DFT results

With DFT-HSE06, we obtain for O vacancy in the vicinity of the a-InGa₃Zn₂O₈/a-Al₂O₃ interface (within non-crystalline Al₂O₃, 2.0 Å from interface no. 1) (remark: one site in one model; shallow levels aren't counted; includes a wider rearrangement of the stack; a lower structure may be missing) a stable charge across the gap of amorphous InGa3Zn2O8 of 2 e.
With RPBE//rev-vdW-DF2, we obtain for the reaction CH3O* → HCHO* + H* on Al-terminated Al3Ti(110) an activation barrier from the adsorbed reactant of 1.72 eV.